Simulation summary

| Crystal | Space group | Case | Functional | Remark | Isotropic ²⁹Si hyperfine coupling a [MHz] | Axial ²⁹Si hyperfine coupling b (A∥ = a + 2b) [MHz] |
|---|---|---|---|---|---|---|
| 4H-SiC | - | (Cl_{C}–As_{Si}) defect complex, 4H polytype, charge -1, spin 1/2, on the hexagonal site of C and the hexagonal site of Si, about C1 symmetry, nucleus: Si with 3 C at 1.83 to 1.84 Å and 1 Cl at 2.40 Å, with the most spin | r2SCAN on HSE06 geometries | the isotropic part lacks core polarization | -99.1 | -37.8 |
| diamond cubic Si | No. 227 | (S_{Si}–Pt_{Si}) defect complex, charge -1, spin 1/2, about Cs symmetry, nucleus: Si with 3 Si at 2.34 to 2.52 Å, 1 S at 2.66 Å and 1 Pt at 2.79 Å, 2.79 Å from the atom with the most spin | r2SCAN on HSE06 geometries | this charge is never the stable one; the isotropic part lacks core polarization | 12.3 | 0.36 |